[r2SCAN] WMnPt₆ (P4/mmm, #123): resistivity × MFP, worst axis = 34.5 ×10⁻¹⁶ Ω m²
[r2SCAN+rVV10] N₂O₃ (dinitrogen trioxide) (P2₁2₁2₁, #19): electron effective mass along [010] = 10 m₀, conduction-band effective mass along c = 14 m₀, electron effective mass along a = 17 m₀
[r2SCAN+U] PtCrSbO₆ (P4₂nm, #102): elastic constant C11 = 279 GPa, elastic constant C12 = 224 GPa, elastic constant C13 = 159 GPa, elastic constant C33 = 508 GPa, elastic constant C44 = 113 GPa, elastic constant C66 = 230 GPa
[r2SCAN+U] K2Cu3FeF12 (P-1): distance to the convex hull = 18 meV per atom, density ρ = 3.55 g cm⁻³
[r2SCAN] CrFeAs (F4̄3m, #216): interband contribution to ε2 at 0.5 eV = 23, interband contribution to ε2 at 0.75 eV = 25, interband contribution to ε2 at 1 eV = 14, interband contribution to ε2 at 1.25 eV = 12, interband contribution to ε2 at 1.5 eV = 15, interband contribution to ε2 at 2 eV = 19
[r2SCAN] HfZr₂O (Pnna, #52) (remark: metallic, and in good metals electrons carry most of the heat): κe (Wiedemann–Franz, 300 K) = 16 W/m·K, B/G = 1.87, longitudinal acoustic velocity = 5.33 km/s, S-wave velocity VS = 2.97 km/s, average sound velocity = 3.31 km/s, TD = 378 K, κ_min = 0.92 W/m·K
[r2SCAN] LaPtP (P6₃/mmc, #194): intraband plasma frequency = 2.76 eV, rms band velocity at the Fermi level = 4.77 ×10⁵ m/s, ρ0 × λ = 31.6 ×10⁻¹⁶ Ω m², minimum plasma energy ħω_p = 1.99 eV, largest principal value of ωp = 3.08 eV, resistivity × MFP along the best axis = 25.8 ×10⁻¹⁶ Ω m²
[r2SCAN] Pt₂CuAu (R3̄m, #166): resistivity × MFP, worst axis = 13.2 ×10⁻¹⁶ Ω m²
[r2SCAN] Cu₂Zn₆Al (C2/m, #12): unscreened plasma energy of the conduction electrons = 7.91 eV, unscreened plasma energy (minimum over polarisation directions) = 7.48 eV, energy of the lowest plasmon mode = 13.01 eV, −ε1/ε2 at 633 nm = 0.55, total solar absorptance of an opaque surface = 25 %, daylight transmittance of a 10 nm film = 16 %
[r2SCAN] NaCl-type lutetium monoselenide: elastic constant C11 = 230 GPa, elastic constant C12 = 24.8 GPa, elastic constant C44 = 10.9 GPa
[r2SCAN] MnPdS4 (Imma): B/G = 1.84, longitudinal acoustic velocity = 4.58 km/s, S-wave velocity VS = 2.57 km/s, average sound velocity = 2.86 km/s, TD = 317 K, κ_min = 0.75 W/m·K
[r2SCAN] La₂RuCuN (P4/mmm, #123): energy width ΔE of the hyperbolic window = 0.00 eV, average imaginary part of the interband relative permittivity (800–2500 nm) = 27
[r2SCAN+rVV10] Ba3Pt2Bi3 (Cmcm): CIELAB lightness L* = 69, redness (a*) = -5, color parameter b* = -3, C* value in CIELAB color space = 6
[r2SCAN+rVV10] IrBrCl₃ (Cc, #9): volume per atom = 23.8 Å^3/atom
[r2SCAN+rVV10] CeHBr (R3̄m, #166): electron occupation of the 4p subshell per bromine atom = 5.3, occupied Br 4p band center relative to the Fermi level = -5.08 eV
[r2SCAN] TaAu (P4/nmm, #129): Bader partial charge averaged over Ta sites = 0.57 e, Bader partial charge averaged over Au sites = -0.57 e
[r2SCAN] Sc₆ZnP₂Se₃ (C2/m, #12): volume per atom = 19.9 Å^3/atom
[r2SCAN] PbBeF4 (I41/amd): average Bader volume of Pb = 20.3 Å3, average Bader volume of Be = 1.3 Å3, average Bader volume of F = 16.2 Å3
[r2SCAN+rVV10] Na2NpO2Br4 (C2/m): volume per atom = 25.4 Å^3/atom
[r2SCAN] CaMgSe₂ (P4/mmm, #123): formation enthalpy = -1.83 eV per atom
[r2SCAN + spin-orbit coupling] Na3In2(PO4)3 (C2/c): magnitude of the valence-band spin splitting = 0.00 meV, valence-band linear Rashba/Dresselhaus spin-splitting coefficient = 0.00 eV Å, energy separation of the spin-split conduction bands = 0.00 meV, CB spin-splitting coefficient α = 0.00 eV Å
[r2SCAN+rVV10] Rb₂AmBr₆ (C2/m, #12): minimum Am–Br interatomic distance = 2.74 Å, minimum Rb–Br interatomic distance = 3.59 Å
[r2SCAN + spin-orbit coupling] Sr2MgBiSb (Cmc21): magnitude of the valence-band spin splitting = 20 meV, valence-band linear Rashba/Dresselhaus spin-splitting coefficient = 0.58 eV Å, energy separation of the spin-split conduction bands = 0.00 meV, CB spin-splitting coefficient α = 0.25 eV Å
[r2SCAN] ScNbRu₂ (Fm3̄m, #225): elastic constant C11 = 391 GPa, elastic constant C12 = 117 GPa, elastic constant C44 = 80.2 GPa
[r2SCAN+rVV10] C14H12CoN4O5 (C2/m): μ_Co = 2.53 Bohr magnetons
[r2SCAN+rVV10 shifted to the HSE06 gap] C₂₀H₂₂N₂O (P1, #1): n at 589 nm along the indicatrix axis 20° from the crystallographic c axis = 1.72, refractive index at 589 nm for light polarized almost perpendicular to the bc plane = 1.78, RI at 589 nm (vibration direction 14° from b) = 1.82
[r2SCAN] Hf2Au6Ga (C2/m): volume per atom = 18.0 Å^3/atom
[r2SCAN] Rh4Pt2In2B (I4/mmm): average Bader volume of Rh = 15.6 Å3, average Bader volume of Pt = 18.0 Å3, average Bader volume of In = 14.0 Å3, average Bader volume of B = 5.4 Å3
[r2SCAN] NaAlP₂S₆ (Fdd2, #43): Bader partial charge averaged over Na sites = 0.87 e, Bader partial charge averaged over Al sites = 2.36 e, Bader partial charge averaged over P sites = 1.31 e, Bader partial charge averaged over S sites = -0.97 e
[r2SCAN] ScCoZn₁₁ (C2/m, #12): electron occupation of the 3d subshell per scandium atom = 2.3, occupied Sc 3d band center relative to the Fermi level = -1.64 eV, electron occupation of the 3d subshell per cobalt atom = 8.1, occupied Co 3d band center relative to the Fermi level = -1.71 eV, electron occupation of the 3d subshell per zinc atom = 10, occupied Zn 3d band center relative to the Fermi level = -7.73 eV
[r2SCAN+U] Am₂TiO₄ (I4/mmm, #139): intraband plasma frequency = 0.60 eV, rms band velocity at the Fermi level = 1.06 ×10⁵ m/s, ρ0 × λ = 175 ×10⁻¹⁶ Ω m², minimum plasma energy ħω_p = 0.58 eV, largest principal value of ωp = 0.61 eV, resistivity × MFP along the best axis = 171 ×10⁻¹⁶ Ω m²
[r2SCAN] Li₂CuAl₂ (R3̄m, #166): average Bader volume of Li = 3.4 Å3, average Bader volume of Cu = 27.7 Å3, average Bader volume of Al = 17.0 Å3